formula; symmetry; method; remark; computed band gap [eV]
Hf₂GaC; P6₃/mmc; HSE06; -; 0.00
Ag2MgGeSe4; I-4; TASK; -; 1.68
Sc₄GeTe₃; Cmmm; r2SCAN+rVV10; -; 0.00
Ba₂HfO₄; I4/mmm; r2SCANh; -; 4.62
Mg₃WN₄; Pmn2₁; HSE06; -; 4.85
TbHTe; P6̄m2; HSE06; 4f levels left out; 2.24
Zn₄OS₃; P4̄3m; HSE06; -; 2.24
TlTaSe₃; Pnma; HSE06+D3; -; 0.39
LiZnBO3; Cc; r2SCANh; -; 5.27
Ta₃SBr₇; Cm; r2SCAN+rVV10; -; 1.00
SnN₂; Pa3̄; HSE06; -; 2.35
K₂SnSe₃; P1̄; HSE06; -; 2.61
ZnAlAsSe; R3m; evGW0; -; 2.88
AgCu₂PS₄; Pmn2₁; r2SCAN+rVV10; -; 1.54
Sm(OH)₂Cl; Pnma; HSE06+D3; 4f levels left out; 6.22
Y₁₂Ni₆Pb; Im3̄; r²SCAN; -; 0.00